DFT results

Crystal; Symmetry; System; Method; Remark; net magnetization [μ_B/atom]; experimental value
Ni₂PdSn; F4̄3m, No. 216; lattice parameters set to Ni₂CuSn values; DFT (PBE); -; 0.00; -
Ru₃Co₆Cu₅; P3m1, No. 156; uniaxially strained by -0.5% along [0001]; DFT (PBEsol); doubtful; 0.52; -
FeMnSSe; R3m, No. 160; -2.4% (101̄0) biaxial strain; DFT (PBEsol); -; 1.24; -
Ti₄Cr₂CN; P3̄m1, No. 164; -; PW91; -; 0.52; -
NaCoSiO₄; Pnma, No. 62; -; PBE+U; -; 0.00; -
Fe₂OF₃; Cmcm, No. 63; +1% equibiaxial strain in (001), other strain components zero; DFT (PBE); not the ground state; 1.50; -
vanadium(IV) oxide(B); C2/m, No. 12; uniaxially strained by -2% along [100]; DFT (PBEsol); -; 0.33; -
Pb2ZrRuO6; P4/mmm; -; HSE06 hybrid DFT; -; 0.21; -
BaCoF₄; Cmc2₁, No. 36; -0.5% (001) biaxial strain; r2SCAN meta-GGA; -; 0.50; -
Zr₃Mo₂CrN₆; P3m1, No. 156; -; HSE06 hybrid DFT; not the ground state; 0.19; -
ScHf₂V; Pmm2, No. 25; -; WC; -; 0.23; -
iron(III) oxyfluoride (FeOF); Pmn2₁, No. 31; -1.2% (001) biaxial strain; DFT-LDA; -; 0.00; -
AlV₂O₄; Fd3̄m, No. 227; initial structure: Imma; HSE06 hybrid DFT; not the ground state; 0.71; -
VHI; P63/mmc; -; MS2; -; 1.00; -
VWO₅; Pmn2₁, No. 31; -; DFT-LDA; -; 0.13; -
super-tetragonal bismuth iron oxide; -; -1.6% (001) biaxial strain; vdW-DF; -; 0.00; BiFeO3 (perovskite): saturation moment per atom = 0.01 μB (in a saturating field, 5 K, weak ferromagnetism of canted antiferromagnet, epitaxial film, SQUID magnetometry)
CsCl-type cobalt monosilicide; -; -; SCAN; -; 0.46; -
Mn6InGaC2; P4/mmm; -1.5% biaxial strain in the (001) plane; TPSS; -; 0.97; -
BiMnS3; C2/m; +1.5% biaxial strain in the (010) plane; DFT-LDA; -; 0.00; -
MnCo₂Ni₃; C2/m, No. 12; -; DFT (PBEsol); -; 1.39; -
chromium(III) tantalate (CrTaO₄); Cmmm, No. 65; -1% (001) biaxial strain; HSE06 hybrid DFT; -; 0.50; -
orthorhombic lanthanum manganese oxide; -; -; PBE+U; -; 0.80; -
Fe₃Co₂Ni; P4/mmm, No. 123; -3.6% (001) biaxial strain; AM05; -; 2.03; -
KTi₂TaO₆; P4mm, No. 99; -; HSE03; not the ground state; 0.19; -